DFT results

Q: What does rev-vdW-DF2//r2SCAN+rVV10 give for the reaction (O)2Zr(NEtMe)2* + H2O → (O)2Zr(NEtMe)(OH)* + HNEtMe (co-reactant's ligand exchange; following O-H* + Zr(NEtMe)4 → O-Zr(NEtMe)3* + HNEtMe and then O-H* + O-Zr(NEtMe)3* → (O)2Zr(NEtMe)2* + HNEtMe; the grafted Zr is bonded to four O of the surface) on hydroxylated monoclinic ZrO₂(-111) with 4.5 bridging OH/nm² (in-plane supercell area 1.33 nm²) (remark: r2SCAN+rVV10 missed its lab check on barriers; the path ends above the lowest product, and the step's own rise may be far lower; the reference surface relaxed to a lower form)?
A: The maximum uphill energy along the full pathway through desorption, from any state to any later one is 2.04 eV.

Q: What does rev-vdW-DF2//r2SCAN+rVV10 give for the ligand transfer F* + SiCl3(CH3) → Cl* + SiFCl2(CH3), which hands Cl to a top Al atom (originally bonded to 2 O and 2 F) on amorphous Al2O3 with 7.2 F per nm² (1.11 nm² cell) (remark: r2SCAN+rVV10 missed its lab check on barriers; a more strongly bound state lies off this path; one patch of a glass that a learned potential made; the barrier may be largely the molecule's release from another site; the surface is metastable, as it has a lower form)?
A: The effective activation energy E_a,eff (largest uphill climb from any state to a later one, desorption included) is 0.68 eV.

Task: estimate the RPBE on rescaled rev-vdW-DF2 geometries result for inward diffusion of N at the Si/Ti-terminated C54-TiSi₂(131) surface (lattice labelled with a < b < c, θ = 1.4 N atoms nm⁻², penetration from the preferred surface site to the preferred site no more than 2.15 Å deep) (remark: not checked against measurements).
Answer: energy barrier for the entire pathway, neglecting zero-point vibrational energy 1.50 eV

Task: estimate the r2SCAN+rVV10 result for the reaction O-H* + Ta(OEt)5 → O-Ta(OEt)4* + EtOH (first ligand exchange) on (101) face of α-cristobalite (SiO₂) bearing 4.9 single silanols (≡Si–OH) per square nanometre (A_cell = 1.63 nm²) (remark: this method missed its lab check on barriers; the path ends above the lowest product, and the step's own rise may be far lower).
Answer: maximum rise in energy from any state to a later one on the full reaction and desorption profile 1.17 eV

Q: What does r2SCAN+rVV10 give for the ligand transfer F* + SiHCl(CH3)2 → Cl* + SiHF(CH3)2, which hands Cl to a top Al atom (originally bonded to 6 F) on six-coordinate site of α-AlF₃(01-12) (1.92 nm² slab cell) (remark: this method missed its lab check on barriers; a lower path may exist; a more strongly bound state lies off this path; the barrier may be largely the molecule's release from another site; the saddle may be that of another motion)?
A: The effective activation energy E_a,eff (largest uphill climb from any state to a later one, desorption included) is 1.56 eV.

Q: What does rev-vdW-DF2 give for outward diffusion of F at the Mo(100) surface (1.3 F atoms/nm², from its most stable site up to 2.15 Å deep to that on the surface) (remark: not checked against measurements)?
A: The energy barrier for the entire pathway, neglecting zero-point vibrational energy is 0.30 eV, the ZPE correction to E_a is 0.02 eV and the pre-exponential factor at 300 °C is 1.5e+12 s⁻¹.

Task: estimate the HSE06-D3(BJ)//r2SCAN+rVV10 result for the etch step (*Si)Ge(OH)3 + H(g) → *Si• + GeH(OH)3(g) (H• breaking the last Ge-Si back bond, from the Ge side) on hydrogen-terminated silicon (111) with one Si-H bond per top-layer atom (A_cell = 1.15 nm²) (remark: this method missed its lab check on barriers; for an etchant aimed at that atom, though a free one may go elsewhere; no saddle was found; semilocal DFT tends to lower or remove radicals' barriers).
Answer: largest forward energy span between any two states of the reaction profile, including desorption 0.40 eV

Q: What does ωB97M-V//r2SCAN+rVV10 give for the ligand transfer F* + SnCl4 → Cl* + SnFCl3, which hands Cl to a top Ga atom (originally bonded to 3 F and 2 O) on fluorinated β-phase Ga₂O₃(010) with 11.6 F per square nanometre (1.37 nm² slab cell) (remark: r2SCAN+rVV10 missed its lab check on barriers; a higher saddle may lie on the way; a lower path may exist; a more strongly bound state lies off this path; the barrier may be largely the molecule's release from another site; the surface is metastable, as it has a lower form)?
A: The effective activation energy E_a,eff (largest uphill climb from any state to a later one, desorption included) is 1.47 eV.

Q: What does RPBE on rescaled rev-vdW-DF2 geometries give for outward diffusion of O at the Pt(111) surface (the most weakly bound atom of an adsorbed layer of 4.2 O atoms/nm² (2 per cell), with the others left on the surface, from its most stable site up to 2.15 Å deep to that on the surface) (remark: not checked against measurements)?
A: The energy barrier for the entire pathway, neglecting zero-point vibrational energy is 0.09 eV.

Q: What does HSE06-D3(BJ)//r2SCAN+rVV10 give for the etch step (*C)3CH + O(g) → (*C)3C• + OH(g) (O• taking H) on diamond(111) with every top-layer C capped by a single H (0.88 nm² slab cell) (remark: this method missed its lab check on barriers; a spin crossing wasn't calculated; no saddle was found; other bonds change too; semilocal DFT tends to lower or remove radicals' barriers; the barrier from the intact adsorbed state is unknown)?
A: The effective activation energy E_a,eff (largest uphill climb from any state to a later one, desorption included) is 4.23 eV.

Q: What does rev-vdW-DF2 give for diffusion of subsurface O toward the Si/Ti-terminated TiSi(210) surface (axes b < c < a, the most weakly bound atom of an adsorbed layer of 10.3 O atoms/nm² (10 per cell), with the others left on the surface, from its most stable site up to 2.15 Å deep to that on the surface) (remark: not checked against measurements)?
A: The energy barrier for the entire pathway, neglecting zero-point vibrational energy is 0.98 eV, the ZPE correction to E_a is -0.04 eV and the pre-exponential factor at 300 °C is 1e+13 s⁻¹.

Q: What does RPBE//r2SCAN+rVV10 give for the etch step (*C)3Si• + Br2(g) → (*C)3SiBr + Br(g) (the dangling bond taking Br from Br2) on 4H-SiC(0001):H (1 H per top Si) (A_cell = 0.98 nm²) (remark: r2SCAN+rVV10 missed its lab check on barriers; no saddle was found; on the hexagonally stacked one of this polytype's two terraces; semilocal DFT tends to lower or remove radicals' barriers)?
A: The largest forward energy span between any two states of the reaction profile, including desorption is 0.14 eV.